{"compound": "a-Ga2O3", "system": "Ga atom (with a share of the trapped electrons; neighbours O at 1.91, 1.95 and 2.01 Å; nearest metal Ga at 2.45 Å; 1.63 Å from the defect) at an O vacancy with one H 2.5 Å away (charge -1; as H on metal; the missing O was bonded to 3 Ga; the metals nearest to the vacant site are Ga at 1.1 Å, Ga at 1.6 Å, Ga at 2.5 Å, Ga at 3.1 Å and Ga at 3.4 Å)", "method": "HSE06 on r2SCAN geometries", "remark": "such values missed their lab check; a learned potential made the glass; metals trap two of the electrons", "quadrupole coupling C_Q of ⁷¹Ga [MHz]": -27.5, "field-gradient asymmetry η": 0.43}
{"compound": "gaseous La(iPrCp)2", "system": "name: bis(isopropylcyclopentadienyl)lanthanum", "method": "binary-encounter-Bethe (BEB) theory on G0W0 levels//ωB97X-D3(BJ)", "remark": "not checked against measurements", "electron-impact ionization rate coefficient (Maxwellian electrons, kT = 2 eV) [m³/s]": 7.3e-15, "electron-impact ionization rate coefficient (Maxwellian electrons, kT = 3 eV) [m³/s]": 2.8e-14, "electron-impact ionization rate coefficient (Maxwellian electrons, kT = 5 eV) [m³/s]": 1.1e-13, "electron-impact ionization rate coefficient (Maxwellian electrons, kT = 10 eV) [m³/s]": 4.3e-13}
{"compound": "(101)-oriented alpha-cristobalite SiO2 with 4.9 Q3 Si-OH surface sites per nm²", "system": "band of the O-H stretch of weakly hydrogen-bonded OH bonded to Si (one mode per cell) at the reacting site before the step O-HfBr3* + H2S → O-HfBr2(SH)* + HBr (earlier: HfBr4 binds at O-H and loses Br as HBr), supercell cross-section 1.6 nm²", "method": "r2SCAN+rVV10", "remark": "such values missed their lab check in r2SCAN+rVV10", "harmonic wavenumber [cm-1]": 3627, "harmonic wavenumber with D in place of H [cm-1]": 2642}
{"compound": "hexagonal La2O3", "space_group": "P-3m1", "system": "F on O's site next to Ge on La's site, charge +1, spin 1/2, on the O site with 6 La at a mean 2.73 Å, about Cs symmetry, nucleus: Ge with 4 O at 1.88 to 1.93 Å, part of the defect and with the most spin", "method": "r2SCAN on HSE06 geometries", "remark": "this charge is never the stable one; the isotropic part lacks core polarization", "isotropic ⁷³Ge hyperfine coupling a [MHz]": -672, "axial ⁷³Ge hyperfine coupling b (A∥ = a + 2b) [MHz]": -12.1}
{"compound": "F diffusion along the Σ11 (113)[1-10] symmetric tilt grain boundary in bcc W", "method": "PBEsol", "remark": "the same calculation in r2SCAN missed its lab check", "segregation energy from its most stable site in bulk W (negative if bound) [eV]": -3.31}
{"compound": "SiO2/4H-SiC(1-100) stack", "system": "interstitial H (charge 0; spin moment 1 μB; 0.1 Å into the 4H-SiC from the interface; nearest its centre are H at 0.0 Å, C at 1.1 Å and O at 2.3 Å) in a stack", "method": "PBEsol on HSE06 geometries", "remark": "atoms' shifts narrowly missed their lab check; one small model of the interface", "initial-state C 1s binding-energy shift caused by the defect (mean over 2 atoms 3.3 Å from the defect's centre) [eV]": -0.04}
{"compound": "Nb at the Σ11 (113)[1-10] symmetric tilt grain boundary in fcc Ir", "system": "one solute atom per 0.86 nm²", "method": "PBEsol", "remark": "only its sign in r2SCAN was checked against measurements", "Rice-Wang change in the work of separation per solute atom (negative if embrittling) (solute left where the cleavage finds it) [eV]": 0.37}
{"compound": "pristine Ag(111)", "system": "ordered monolayer of the thiol C12H23F3S (R-SH → RS* + ½ H2, R = 12,12,12-trifluorododecyl), 2-molecule cell, 3.97 molecules/nm²", "method": "rev-vdW-DF2", "remark": "not checked against measurements", "work function of the uncoated surface [eV]": 4.80}
{"compound": "gas-phase reaction WOCl4(PH3) → WOCl4 + PH3", "method": "a collision-limit estimate on CCSD(T)//PBE0-D3(BJ)", "remark": "not checked against measurements; at the collision or kT/h limit", "log10 of an upper bound on the high-pressure rate constant in s⁻¹ (300 °C)": 13.1}
{"compound": "β-Si3N4(0001) termination carrying 6.0 OH + 6.0 NH per nm²", "system": "C atom (bonded to 3 H and Al; one of 2 alike) of intact adsorbed AlMe2(OiPr), coverage 0.67 × 10¹⁴ cm⁻²", "method": "r2SCAN on r2SCAN+rVV10 geometries", "remark": "the surface is metastable, as it has a lower form", "Bader charge of C (ground state) [e]": -0.71, "Bader charge of C (with the core hole, counting its charge) [e]": -1.38, "adsorbate's gain of Bader electrons with the core hole (which overstates the charge transfer)": 0.07, "range of the initial-state C 1s shifts over the like atoms (highest less lowest) [eV]": 0.09}
{"compound": "interstitial O atom close to the interface between Al2O3 and 4H-SiC(0001)", "system": "0.5 Å into the amorphous Al2O3 from interface 2, the C face, (000-1), of 4H-SiC against Al2O3, bonded to 3 Al at charge 0, bonded to 4 Al at charge -2", "method": "TASK", "remark": "one site in one model; includes a wider rearrangement of the stack; the defect moves or rebonds away from this site; not converged with the cell's size; its depth differs with its charge; the same calculation in HSE06 missed its lab check", "transition level above valence band of 4H-SiC (0/-2) [eV]": 0.51}
{"compound": "LiNbO3", "space_group": "R3c", "system": "(10-11) surface, LiNbO3-type structure, 16.9 Å slab, relaxed in the 1×1 cell, a corrugated cut whose sides interlock by 0.60 Å, with O outermost on both sides, on one of the slab's two faces, for the Li atom 0.54 Å below the outermost atom", "method": "r2SCAN", "remark": "may depend on the slab's thickness; the slab may have begun to change phase, so it may depend on the thickness", "outward displacement from the bulk site [Å]": 1.43, "lateral displacement from the bulk site [Å]": 1.29, "Bader charge [e]": 0.90, "shortest Li-O distance [Å]": 1.803}
{"compound": "amorphous Ta2O5 with 4.7 OH groups/nm²", "system": "N atom (in C7H12NOZr; bonded to 2 C and Zr) of the adsorbed product of the step O-Zr(C5H5)(NMe2)2* + H2O → O-Zr(C5H5)(NMe2)(OH)* + HNMe2 (earlier: ZrCp(NMe2)3 binds at O-H and loses NMe2 as HNMe2), coverage 0.79 × 10¹⁴ cm⁻²", "method": "PBEsol ΔSCF on r2SCAN+rVV10 geometries", "remark": "not checked against measurements; one small patch, and a learned potential made the glass; the surface is metastable, as it has a lower form; the product may have lower forms", "core-level N 1s binding-energy shift (relative to N bonded to 2 C and Zr in gaseous ZrCp(NMe2)3, a mean over 3 such atoms) [eV]": -0.21}
{"compound": "orthorhombic Sb2Se3", "space_group": "Pnma", "system": "N on Se's site, on the 4c site with 3 Sb neighbours at a mean 2.87 Å", "method": "HSE06", "remark": "a charge may not be stable; not checked against measurements", "transition level above valence band (+4/+2) [eV]": 0.16, "transition level below conduction band (+4/+2) [eV]": 1.28, "transition level above valence band (+2/+1) [eV]": 0.17, "transition level below conduction band (+2/+1) [eV]": 1.27}
{"compound": "gaseous SiF2(NH3)", "system": "name: amminedifluorosilicon", "method": "binary-encounter-Bethe (BEB) theory on Hartree-Fock orbitals with an ωB97M-V threshold", "remark": "this method missed its lab check", "peak total electron-impact ionization cross section [Å²]": 7.55}
{"compound": "rutile GeO2 (P42/mnm) with F on 3.12% of the O sites (2.2×10²¹ cm⁻³)", "system": "periodic array of neutral dopants, at the undoped r2SCAN lattice, no spin-orbit coupling", "method": "HSE06 on r2SCAN geometries", "remark": "not checked against measurements", "number of free electrons per dopant": 1, "calculated band gap of the undoped host [eV]": 3.719}